DFT results

Within HSE06 on r2SCAN+rVV10 geometries, antipolar o-Hf$_{0.25}$Zr$_{0.75}$O$_2$ (Pbca) with Si substituted at 3.12% of the cation sites (stress-free, Zr$_{24}$Hf$_7$SiO$_{64}$ SQS supercell, one configuration) (remark: not checked against measurements) is found to have a top of the occupied states relative to that of the polar Pca2_1 phase, anion-aligned of 0.04 eV and a conduction band edge relative to that of the polar Pca21 phase, with levels aligned at the anions of -0.24 eV. non-polar orthorhombic (Pbcn) ZrO2 with S on 3.12% of the anion sites (no external stress, supercell composition Zr$_{32}$O$_{62}$S$_2$) was studied in HSE06 on r2SCAN+rVV10 geometries (remark: not checked against measurements), where its top of the occupied states relative to that of the polar Pca2_1 phase, anion-aligned equals -1.04 eV and its conduction band edge relative to that of the polar Pca21 phase, with levels aligned at the anions equals 0.17 eV. antipolar orthorhombic (Pbca) HfO2 with Y on 12.5% of the cation sites and W on 6.25% of the cation sites (stress-free, one quasi-random Hf26Y4W2O64 cell) was studied in HSE06 on r2SCAN+rVV10 geometries (remark: not checked against measurements), where its top of the occupied states relative to that of the polar Pca2_1 phase, anion-aligned equals -0.07 eV and its conduction band edge relative to that of the polar Pca21 phase, with levels aligned at the anions equals -0.06 eV. Within HSE06 on r2SCAN+rVV10 geometries, antipolar o-Hf$_{0.5}$Zr$_{0.5}$O$_2$ (Pbca) with 3.12% of cation sites occupied by Ba and 6.25% by Ta (stress-free, Zr$_{15}$Hf$_{14}$Ta$_2$BaO$_{64}$ SQS supercell, one configuration) (remark: not checked against measurements) is found to have a top of the occupied states relative to that of the polar Pca2_1 phase, anion-aligned of 0.09 eV and a conduction band edge relative to that of the polar Pca21 phase, with levels aligned at the anions of -0.02 eV. Ho:ZrO$_2$ in the antipolar Pbca phase, 18.8 cation% Ho, with compensating V_O on 4.69% of O sites (stress-free, Zr$_{26}$Ho$_6$O$_{61}$ SQS supercell, one configuration) was studied in HSE06 on r2SCAN+rVV10 geometries (remark: not checked against measurements; the polar phase is strongly distorted; a more distorted form of the stress-free polar phase is lower; the antipolar phase is strongly distorted; a more distorted form of the stress-free antipolar phase is lower; 4f levels left out), where its top of the occupied states relative to that of the polar Pca2_1 phase, anion-aligned equals -0.01 eV and its conduction band edge relative to that of the polar Pca21 phase, with levels aligned at the anions equals -0.02 eV. Within HSE06 on r2SCAN+rVV10 geometries, antipolar o-ZrO$_2$ (Pbca) with 6.25% of cation sites occupied by Si and 6.25% by Ce (stress-free, Zr$_{28}$Si$_2$Ce$_2$O$_{64}$ SQS supercell, one configuration) (remark: not checked against measurements) is found to have a top of the occupied states relative to that of the polar Pca2_1 phase, anion-aligned of 0.16 eV and a conduction band edge relative to that of the polar Pca21 phase, with levels aligned at the anions of 0.04 eV. monoclinic (P21/c) HfO2 with Cr on 12.5% of the cation sites and compensating vacancies on 3.12% of the O sites (stress-free, one quasi-random Hf28Cr4O62 cell) was studied in HSE06 on r2SCAN+rVV10 geometries (remark: not checked against measurements), where its top of the occupied states relative to that of the polar Pca2_1 phase, anion-aligned equals -0.13 eV and its conduction band edge relative to that of the polar Pca21 phase, with levels aligned at the anions equals -0.62 eV. Within HSE06 on r2SCAN+rVV10 geometries, non-polar orthorhombic (Pbcn) HfO2 with Si on 6.25% of the cation sites and Ti on 6.25% of the cation sites (stress-free, one quasi-random Hf28Si2Ti2O64 cell) (remark: not checked against measurements; the polar phase is strongly distorted) is found to have a top of the occupied states relative to that of the polar Pca2_1 phase, anion-aligned of -0.17 eV and a conduction band edge relative to that of the polar Pca21 phase, with levels aligned at the anions of 0.09 eV. Ge/Sn co-substituted ZrO$_2$ (monoclinic, P21/c) with cation fractions of 3.12% and 3.12%, respectively (stress-free, Zr$_{30}$GeSnO$_{64}$ SQS supercell, one configuration) was studied in HSE06 on r2SCAN+rVV10 geometries (remark: not checked against measurements), where its top of the occupied states relative to that of the polar Pca2_1 phase, anion-aligned equals 0.05 eV and its conduction band edge relative to that of the polar Pca21 phase, with levels aligned at the anions equals -0.24 eV. Within HSE06 on r2SCAN+rVV10 geometries, Hf$_{0.75}$Zr$_{0.25}$O$_2$ in the orthorhombic Pbcn structure with 6.25% Ga on the cation sublattice and 1.56% charge-compensating vacancies on the O sublattice (stress-free, Hf$_{23}$Zr$_7$Ga$_2$O$_{63}$ SQS supercell, one configuration) (remark: not checked against measurements) is found to have a top of the occupied states relative to that of the polar Pca2_1 phase, anion-aligned of -0.30 eV and a conduction band edge relative to that of the polar Pca21 phase, with levels aligned at the anions of -0.17 eV. Within HSE06 on r2SCAN+rVV10 geometries, Al:Hf$_{0.75}$Zr$_{0.25}$O$_2$ in the antipolar Pbca phase, 12.5 cation% Al, with compensating V_O on 3.12% of O sites (stress-free, Hf$_{21}$Zr$_7$Al$_4$O$_{62}$ SQS supercell, one configuration) (remark: not checked against measurements) is found to have a top of the occupied states relative to that of the polar Pca2_1 phase, anion-aligned of -0.05 eV and a conduction band edge relative to that of the polar Pca21 phase, with levels aligned at the anions of 0.03 eV. Within HSE06 on r2SCAN+rVV10 geometries, the tetragonal (P42/nmc) phase of Hf$_{0.25}$Zr$_{0.75}$O$_2$ doped with Ga on 6.25% of cation sites, with 1.56% of the O sites vacant for charge compensation (stress-free, Zr$_{23}$Hf$_7$Ga$_2$O$_{63}$ SQS supercell, one configuration) (remark: not checked against measurements) is found to have a top of the occupied states relative to that of the polar Pca2_1 phase, anion-aligned of -0.16 eV and a conduction band edge relative to that of the polar Pca21 phase, with levels aligned at the anions of 0.26 eV. Within HSE06 on r2SCAN+rVV10 geometries, Y/V co-doped tetragonal ZrO$_2$ (P42/nmc) with 9.38% Y and 9.38% V on the cation sites (stress-free, Zr$_{26}$Y$_3$V$_3$O$_{64}$ SQS supercell, one configuration) (remark: not checked against measurements; the polar phase is strongly distorted) is found to have a top of the occupied states relative to that of the polar Pca2_1 phase, anion-aligned of 0.03 eV and a conduction band edge relative to that of the polar Pca21 phase, with levels aligned at the anions of 0.18 eV. monoclinic (P21/c) HfO2 with Y on 6.25% of the cation sites and H on 3.12% of the anion sites (stress-free, one quasi-random Hf30Y2O62H2 cell) was studied in HSE06 on r2SCAN+rVV10 geometries (remark: not checked against measurements), where its top of the occupied states relative to that of the polar Pca2_1 phase, anion-aligned equals 0.01 eV and its conduction band edge relative to that of the polar Pca21 phase, with levels aligned at the anions equals -0.12 eV.